TiMo₂TaSi₄ (No. 25), +2.4% (100) biaxial strain; DFT (LDA); electronic DOS in a window of about ±0.2 eV centered on the Fermi energy: 0.498 states/eV per atom
HfZrMo₄O₁₆ (No. 5); DFT-HSE06; calculated bandgap energy: 4.34 eV